## gas-phase ligand exchange Co(Me-amd)2 + BH3 → CoH(Me-amd) + BH2N(C(CH3)(NCH3))(CH3), Me-amd: N,N'-dimethylacetamidinate
ωB97X-D3(BJ) results
Co-H bond length in the first product (bond formed by the reaction): 1.59 Å
Mayer bond order (MBO) of the newly formed Co–H bond in the first product: 0.96
Hirshfeld stockholder charge on the first product's cobalt atom: 0.35 e
length of the newly formed B–N bond in the second product: 1.60 Å
B-N Mayer BO (bond formed, product 2): 1.62
partial atomic charge of boron in the second product (Hirshfeld method): 0.03 e